Computed values

- hexagonal HfZrMo₂N₄ in P6̄m2, under biaxial strain of -1% in the (0001) plane: PBE relative change in the (0001) interplanar spacing 0.573 %
- hexagonal ordered Mo₀.₅W₀.₅N in P6̄m2, under biaxial strain of +1% in the (0001) plane: PBEsol relative change in the (0001) interplanar spacing -0.634 %
- rhombohedral ZnAl in R3̄m, under biaxial strain of +3% in the (0001) plane: PBE relative change in the (0001) interplanar spacing -2.944 %
- rhombohedral InGa₂AlO₆ in R3, under biaxial strain of -1.5% in the (0001) plane: PBE relative change in the (0001) interplanar spacing 1.090 %
- rhombohedral CuCrS₂ in R3m, under biaxial strain of +2% in the (0001) plane: PBEsol relative change in the (0001) interplanar spacing -1.349 %
- SnSeTe in P3m1, +2% biaxial strain in the (0001) plane: PBE+D3(BJ) relative change in the (0001) interplanar spacing -2.572 %
- trigonal Na₂LiClBr₂ in P3m1, under biaxial strain of -2% in the (0001) plane: PBE relative change in the (0001) interplanar spacing 1.391 %
- lithium niobite (LiNbO₂), under biaxial strain of -0.5% in the (0001) plane: PBE relative change in the (0001) interplanar spacing 0.157 %
- trigonal ordered BiTe₀.₅Se₀.₅ in P3m1, under biaxial strain of +1% in the (0001) plane: PBE+D3(BJ) relative change in the (0001) interplanar spacing -1.194 %
- rhombohedral ZnSiN₂ in R3̄m, under biaxial strain of -2% in the (0001) plane: PBE relative change in the (0001) interplanar spacing 0.755 %
- hexagonal Ni₂Ge in P6₃/mmc, under biaxial strain of -2% in the (0001) plane: PBE relative change in the (0001) interplanar spacing 1.615 %
- rhombohedral MgCd₃Zn₃Se₇ in R3m, under biaxial strain of +3% in the (0001) plane: PBEsol relative change in the (0001) interplanar spacing -2.271 %
- TaW2MoN4 in P3m1, +2.4% biaxial strain in the (0001) plane: PBEsol relative change in the (0001) interplanar spacing -2.137 %
- VSn3S7Se in P3m1, -2% biaxial strain in the (0001) plane: rev-vdW-DF2 relative change in the (0001) interplanar spacing 1.751 %
- hexagonal ZrWC₂ in P6̄m2, under biaxial strain of +2.4% in the (0001) plane: PBEsol relative change in the (0001) interplanar spacing -0.806 %
- La2Ru6SiGe3 in P-6m2, -2.4% biaxial strain in the (0001) plane: PBEsol relative change in the (0001) interplanar spacing 2.020 %
- rhombohedral InAl₂GaO₆ in R3, under biaxial strain of +3% in the (0001) plane: PBE relative change in the (0001) interplanar spacing -1.797 %
- rhombohedral ordered Sn₀.₇₅Si₀.₂₅O₂ in R3̄, under biaxial strain of +1.6% in the (0001) plane: PBEsol relative change in the (0001) interplanar spacing -0.815 %
- trigonal ZrTiMo₄N₆ in P3̄m1, under biaxial strain of +0.75% in the (0001) plane: PBEsol relative change in the (0001) interplanar spacing -0.388 %
- hexagonal ordered ZnS₀.₅Se₀.₅ in P6₃mc, under biaxial strain of +2% in the (0001) plane: PBE relative change in the (0001) interplanar spacing -1.131 %
- rhombohedral Sb₂Te₃ in R3̄m, under biaxial strain of +1% in the (0001) plane: PBE+D3(BJ) relative change in the (0001) interplanar spacing -1.067 %
- rhombohedral ordered Sn₀.₂₅Si₀.₂₅Ge₀.₅ in R3m, under biaxial strain of +2% in the (0001) plane: PBE relative change in the (0001) interplanar spacing -0.773 %
- Ge3Si3N8 in R-3m, +1.5% biaxial strain in the (0001) plane: PBE relative change in the (0001) interplanar spacing -0.410 %
- rhombohedral ordered Ga₁.₅Al₀.₅O₃ in R3, under biaxial strain of -1.5% in the (0001) plane: PBE relative change in the (0001) interplanar spacing 0.991 %
- ZrTaCN in P3m1, -1% biaxial strain in the (0001) plane: PBE relative change in the (0001) interplanar spacing 0.528 %
- rhombohedral ordered W₀.₅Mo₀.₅S₂ in R3m, under biaxial strain of +3% in the (0001) plane: PBE+D3(BJ) relative change in the (0001) interplanar spacing -1.479 %
- rh-In₂O₃, under biaxial strain of -1.5% in the (0001) plane: PBEsol relative change in the (0001) interplanar spacing 1.661 %
- rhombohedral Li₂NbBiO₆ in R3, under biaxial strain of -3% in the (0001) plane: PBEsol relative change in the (0001) interplanar spacing 1.302 %
- rhombohedral ordered Hf₀.₅Zr₀.₅Se₂ in R3̄m, under biaxial strain of +3% in the (0001) plane: PBEsol relative change in the (0001) interplanar spacing -1.526 %
- hexagonal LaPt₃Ga₂ in P6/mmm, under biaxial strain of +3% in the (0001) plane: r2SCAN relative change in the (0001) interplanar spacing -2.101 %
- 21R-SiC in R3m, under biaxial strain of +3.6% in the (0001) plane: PBE relative change in the (0001) interplanar spacing -0.629 %
- SnWS3Se in P3m1, +1% biaxial strain in the (0001) plane: r2SCAN+D3(BJ) relative change in the (0001) interplanar spacing -0.381 %